DFT results

r²SCAN run on monoclinic MgNiW4N8 (P2/m), (001) facet finished: surface energy = 1.5 J/m2
r²SCAN run on cubic BaAuSb (F-43m), (310) facet (remark: perhaps lowered by a distortion) finished: surface energy = 0.2 J/m2
r²SCAN run on SmTc2Si2 (I4/mmm), (001) surface finished: surface energy = 1.6 J/m2
r²SCAN run on orthorhombic PdTeO4 (Cmmm), (010) facet finished: surface energy = 0.7 J/m2
r²SCAN run on Be3GePN5 (C2), (10-3) surface finished: surface energy = 2.6 J/m2
r²SCAN run on rhombohedral LaLu(CN2)3 (R3c), (01-12) facet finished: surface energy = 0.5 J/m2
r2SCAN+rVV10 run on TcHg7GeAs6P6 (R3), (0001) surface (remark: perhaps lowered by a distortion) finished: surface energy = 0.3 J/m2
r²SCAN run on monoclinic K2Dy2Cu4Sc2S9 (C2/m), (101) facet finished: surface energy = 0.6 J/m2
r²SCAN run on triclinic LaAlBr6 (P-1), (1-10) facet finished: surface energy = 0.1 J/m2
r²SCAN run on orthorhombic ZrWMo (Imma), (010) facet finished: surface energy = 2.9 J/m2
r²SCAN run on Ca2Pd3Ag14 (R-3m), (12-32) surface finished: surface energy = 1.0 J/m2
r²SCAN run on Heusler TiMnCo2, (331) facet finished: surface energy = 2.7 J/m2